Computed values

We ran transition-state theory on rev-vdW-DF2//r2SCAN+rVV10 on the reaction Si-H* + Ru(PhEt)(Et-chd) → Si-Ru(PhEt)(Et-chd·H)* (Ru(PhEt)(Et-chd) = (1-ethyl-1,4-cyclohexadiene)(ethylbenzene)ruthenium) on Si(100)-(2×1) with two H per dimer, one on each dimer atom (in-plane cell area 1.18 nm², pressure of the gas 10 Pa) (remark: this method missed its lab check on sticking probabilities; a lower path may exist; crowded by its periodic images; the product can fall back, so it assumes a further step that takes 1 s; with estimated vibrations) and found that its common logarithm of the net per-site reaction rate in s⁻¹ at 150 °C, competition from other reactions ignored is -13.9, its common logarithm of the net per-site reaction rate in s⁻¹ at 250 °C, competition from other reactions ignored is -12.1, its common logarithm of the net per-site reaction rate in s⁻¹ at 350 °C, competition from other reactions ignored is -11.2 and its common logarithm of the net per-site reaction rate in s⁻¹ at 450 °C, competition from other reactions ignored is -11.8.
We ran a mean-field microkinetic model on optB88-vdW//rev-vdW-DF2 (worse than guessing on published processes) on thermal ALD of NiAl on Al/Ni-terminated NiAl(110) from Ni(CH2CHCH2)Cp, then Al(CH3CH(CH2)CH3)3 (doses: 10 Pa for 2 s then 100 Pa for 10 s, with 5 s purges) (remark: this model missed its lab check; the model has no sink for the precursor's carbon, so any that stays limits growth; no growth of NiAl, with solid C favoured; that may be false, as this functional puts deposition too far uphill) and found that its net growth per cycle (GPC) of Al at 100 °C is 0.00 atoms/nm² and its net growth per cycle (GPC) of Ni at 100 °C is 0.00 atoms/nm².
We ran DFT (r2SCAN) on an O atom (bonded to 1 In, 1 Ga and 1 Zn; 2.46 Å from the defect) at an O vacancy holding two H (charge +2; as one H on metal and a hydroxyl; the missing O was bonded to 3 In and 1 Zn; nearest metals Zn at 1.8 Å, In at 2.1 Å, In at 2.4 Å, In at 2.4 Å and Ga at 3.8 Å) in In-Ga-Zn oxide (amorphous, 2:1:1 metal atomic ratio) (remark: such values missed their lab check; a learned potential made the glass) and found that its C_Q (e²qQ/h) of ¹⁷O is 5.18 MHz and its η (EFG) is 0.19.
When an In atom (bonded to 6 O; to 5 O without the defect; 2.60 Å from the defect) at interstitial H (charge +1; as a hydroxyl; nearest metals In at 2.6 Å, In at 2.7 Å, Zn at 2.8 Å, Zn at 3.0 Å and In at 3.1 Å) in low-density non-crystalline InGaZnO₄ (mass density 5.53 g/cm³) is calculated with LAK on r2SCAN geometries (remark: such values missed their lab check, which had only other elements; a learned potential made the glass), the ¹¹⁵In NQCC (C_Q) is -153 MHz.
We ran BEEF-vdW on rescaled rev-vdW-DF2 geometries on Ru-substituted ZrSi₂(021) (Si-terminated, one Si → Ru, site depth 0.4 Å) (axes c < a < b, Ru relaxes off the site) (remark: the same calculation in rev-vdW-DF2 missed its lab check on pure metals) and found that its substitutional energy of Ru at the Si site (μ_Ru and μ_Si from the pure solids) is -0.30 eV and its E_seg (vs. equivalent site 5.3 Å deep, negative when this site is preferred) is -1.35 eV.
When BuSH adsorbed on Ir(111), with a quarter layer of O in fcc hollows (2×2) (molecular adsorption, coverage 0.98 nm⁻²) is calculated with rev-vdW-DF2 (remark: not checked against measurements), the adsorption energy E_ads (negative = exothermic) is -1.79 eV.
We ran r2SCAN+rVV10 on Co lattice-matched in-plane to an Pd(100) substrate (film thickness of 2 monolayers) (remark: the slab's magnetism may be an artefact) and found that its electronic work function (EWF) is 4.05 eV, its d_min between first-ML atoms and substrate Pd is 2.61 Å, its Bader partial charge per atom in the first layer is 0.16 e, its absolute value of the Hirshfeld-projected spin moment per atom, top layer is 2.08 μB and its top-layer εd relative to EF is -1.91 eV.
When a Ga atom (bonded to 5 O; 3.91 Å from the defect) at an O vacancy holding one H (charge +1; as H on metal; the missing O was bonded to 3 In; nearest metals In at 2.0 Å, In at 2.2 Å, In at 2.5 Å, Ga at 3.4 Å and In at 3.4 Å) in a-InGaO (In:Ga = 1:1) is calculated with DFT (r2SCAN) (remark: such values missed their lab check; a learned potential made the glass), the C_Q(⁷¹Ga) is 21.3 MHz and the η (EFG) is 0.72.
We ran transition-state theory on rev-vdW-DF2//r2SCAN+rVV10 on the reaction O-H* + MoO2Cl2 → O-MoO2Cl* + HCl at a full inhibitor layer of (dimethylamino)trimethylsilane (bound by SiMe3(NMe2) + H* → SiC3H9* + C2H7N; 2.7 per nm²), less one molecule per cell, on amorphous WO3 with 4.1 OH per nm² (a model of tungsten's native oxide) (1.46 nm² cell, gas at 10 Pa) (remark: not checked against measurements; one patch of a glass that a learned potential made; with estimated vibrations) and found that its common logarithm of the net per-site reaction rate in s⁻¹ at 250 °C, competition from other reactions ignored is -8.4, its common logarithm of the net per-site reaction rate in s⁻¹ at 400 °C, competition from other reactions ignored is -6.7 and its common logarithm of the net per-site reaction rate in s⁻¹ at 550 °C, competition from other reactions ignored is -5.6.
We ran DD-PBE0 on a N₂ molecule at an interstitial site in amorphous InGaZnO with an In:Ga:Zn ratio of 3:1:2 (site beside a cavity, molecular N₂ when q = 0, metal-bonded through only one N, N–Zn bond length 2.48 Å, n-type limit with EF at the CBM, vs. N₂ gas) (remark: a learned potential made the glass; not checked against measurements; without dispersion; one site in one model; includes a lasting rearrangement of the glass) and found that its formation energy of the defect in the 0 charge state is 2.01 eV.
We ran rev-vdW-DF2 on O on Se's site in free-standing monolayer WSSe (Janus 2H) and found that its ground-state charge for electron chemical potential at midgap is 0.00 e.
We ran scalar-relativistic LDA on a free pair of neutral nitrogen and oxygen atoms (lowest state found, referenced to the free atoms) (remark: not checked against measurements) and found that its interaction potential at an internuclear distance of 0.6 Å is 66.03 eV, its interaction potential at an internuclear distance of 0.7 Å is 27.05 eV, its interaction potential at an internuclear distance of 0.8 Å is 7.298 eV, its interaction potential at an internuclear distance of 0.9 Å is -2.585 eV and its interaction potential at an internuclear distance of 1 Å is -6.999 eV.
When the gas-phase reaction V(NtBu)I3 → V(NtBu)I2 + I is calculated with a collision-limit estimate on ωB97M(2)//PBE0-D3(BJ) (remark: not checked against measurements; far from the other functionals), the upper limit of log10 k∞ (k∞ in s⁻¹) at 200 °C is -12.3, the upper limit of log10 k∞ (k∞ in s⁻¹) at 300 °C is -7.0 and the upper limit of log10 k∞ (k∞ in s⁻¹) at 400 °C is -3.3.
We ran binary-encounter-Bethe (BEB) theory on Hartree-Fock orbitals with an ωB97M-V threshold on gaseous InMe(OH2) (name: aqua(methyl)indium) (remark: not checked against measurements) and found that its total electron-impact ionization cross section at 8 eV is 0.342 Å², its total electron-impact ionization cross section at 10 eV is 1.11 Å², its total electron-impact ionization cross section at 12 eV is 1.80 Å², its total electron-impact ionization cross section at 15 eV is 2.96 Å², its total electron-impact ionization cross section at 20 eV is 4.97 Å² and its total electron-impact ionization cross section at 30 eV is 7.62 Å².
We ran harmonic transition-state theory on r2SCAN+rVV10//rev-vdW-DF2 on the reaction Co(iPr-amd)2* → Co(CH3CH(CH2)NC(CH3)NCH(CH3)CH3)(iPr-amd)* + H* on Co/Si-terminated CoSi(100) (iPr-amd: N,N'-diisopropylacetamidinate) (remark: the same calculation in rev-vdW-DF2 missed its lab check on barriers; the energy of spin polarization is rev-vdW-DF2's; close to its periodic image, so may depend on the cell's size; may be bound too weakly, as this method favours another spin; the barrier may be too low, as DFT didn't follow the whole path; the slab's lower magnetic state isn't used) and found that its log10 k_fwd (s⁻¹) at 200 °C is 8.0, its log10 k_fwd (s⁻¹) at 300 °C is 8.8 and its log10 k_fwd (s⁻¹) at 400 °C is 9.3.
When a Ga atom (bonded to 4 O; 3.71 Å from the defect) at interstitial H (charge -1; as a hydroxyl; nearest metals Ga at 2.4 Å, In at 2.5 Å, Ga at 2.8 Å, Ga at 2.9 Å and In at 3.0 Å) in In-Ga-Zn oxide (amorphous, 1:2:1 metal atomic ratio) is calculated with LAK on r2SCAN geometries (remark: such values missed their lab check; a learned potential made the glass; it may ionize in a larger cell; metals trap two of the electrons, and in HSE06 such forms are almost never as stable as charge +1; includes a lasting rearrangement of the glass), the C_Q(⁷¹Ga) is 18.4 MHz.
When bis(ethylcyclopentadienyl)ruthenium adsorbed on β-Si₃N₄(0001) with mixed OH/NH termination (6.0 and 6.0 groups per nm², respectively) (supercell area of 1.50 nm²) is calculated with ωB97M-V//r2SCAN+rVV10 (remark: not checked against measurements; the slab has a lower form), the energy change on adsorption of the intact molecule (negative if bound) is -0.98 eV.
We ran rev-vdW-DF2//r2SCAN+rVV10 on the reaction OH* + CF3C2H4SH → C3H4F3S* + H2O on amorphous HfO2 with 6.7 OH per nm² (1.19 nm² cell) (remark: r2SCAN+rVV10 missed its lab check on barriers; one patch of a glass that a learned potential made) and found that its surface reaction barrier starting from the adsorbed state is 0.16 eV and its ETS relative to the separated reactants is -0.75 eV.
We ran transition-state theory on r2SCAN+rVV10 on the reaction Te (adatom) + Si (top layer) → Te (top layer) + Si (adatom) (an adatom's exchange into the top layer) on clean Si(001)-2×1, strained by −3.0% in its plane (2.22 nm² cell) (remark: not checked against measurements) and found that its log k (base 10, s⁻¹), 400 °C is -0.5, its log k (base 10, s⁻¹), 600 °C is 2.6, its log k (base 10, s⁻¹), 800 °C is 4.5 and its log k (base 10, s⁻¹), 1000 °C is 5.9.
We ran LC-ωPBE-D3(BJ)/SMD//B3LYP-D4 on the aqueous cleavage of the In-N bond of In(OH)2(H2O)-NHIn(OH)2(H2O) (a cluster model of InN) by water (3 further explicit waters, in pure water, hydrolysis) (remark: this method missed its lab check; the metal has fewer neighbors than in many solids, so may react far more easily than its film; the metal may hold too few waters; ωB97M-V's barriers on metals are below measured ones; forms with a further bridge, which can be much lower, were left out) and found that its overall free-energy barrier ΔG‡ (25 °C, largest climb from the reactants or any earlier minimum) is 61.2 kJ/mol and its base-10 logarithm of the per-bond Eyring rate (s⁻¹) in neat water at 25 °C is 2.1.
When the reaction Al(acac)(CH3)2* → Al(CH3)2* + acac* on Mo(111) (acac: acetylacetonate) is calculated with harmonic transition-state theory on RPBE//rev-vdW-DF2 (remark: the barrier may be far too high, as the path may not begin at the reactant's lowest pose), the log10 k_fwd (s⁻¹) at 200 °C is 8.7, the log10 k_fwd (s⁻¹) at 300 °C is 9.5, the log10 k_fwd (s⁻¹) at 400 °C is 10.0, the base-10 logarithm of the per-site reverse rate constant in s⁻¹ at 300 °C and unit coverages is 6.6 and the log10 of the reaction probability per gas-surface collision at 300 °C is -2.4.
We ran ωB97M-V//ωB97X-D3(BJ) on the gas-phase dissociation ZrCl3(acac)⁺ → ZrCl3⁺ + acac (acac: acetylacetonato) (remark: not checked against measurements) and found that its D(0 K) is 3.93 eV.
When the reaction between surface-bound Ta(CH₃)₂ and one hydrogen adatom to give Ta(CH₃) and CH₄, both adsorbed, on the N-terminated (101̄1) face of epsilon-phase TaN is calculated with RPBE//rev-vdW-DF2 (remark: this method puts whole depositions too far uphill), the reaction energy for separately adsorbed reactants and products is 0.77 eV.
We ran r2SCAN+rVV10 on one NO molecule in a-SiO₂ (lowest-energy interstitial site of one cell, centre 2.97 Å from the nearest pristine host atom, shortest contact with the host N···O 2.87 Å, static configuration) (remark: a learned potential made the glass; the search can miss sites where the gas takes an electron or reacts) and found that its highest harmonic frequency of the guest (host atoms fixed) is 1980 1/cm, its harmonic wavenumber ν̃ of the 2nd highest guest mode in a rigid glass matrix is 120 1/cm, its 3rd highest harmonic eigenfrequency of the guest with the glass immobilised is 100 1/cm, its 4th highest guest harmonic frequency in the frozen-host approximation is 90 1/cm, its 5th highest guest harmonic frequency in the frozen-host approximation is 60 1/cm and its 6th highest guest harmonic frequency in the frozen-host approximation is 40 1/cm.